First-principles data

K_Sn in rutile SnO2 (space group P42/mnm) was studied in r2SCAN, where its Bader charge of the K atom in charge state -3 equals 0.80 e. Within scalar-relativistic ωB97M-V, an isolated pair of neutral Tc and I atoms (lowest electronic state found, relative to the separate atoms) (remark: not checked against measurements) is found to have an interaction energy ΔE_int at 0.35 Å of 8708.0 eV, an interaction energy ΔE_int at 0.4 Å of 5999.1 eV, an interaction energy ΔE_int at 0.45 Å of 4327.2 eV, an interaction energy ΔE_int at 0.5 Å of 3221.6 eV, an interaction energy ΔE_int at 0.6 Å of 1846.5 eV and an interaction energy ΔE_int at 0.7 Å of 1067.2 eV.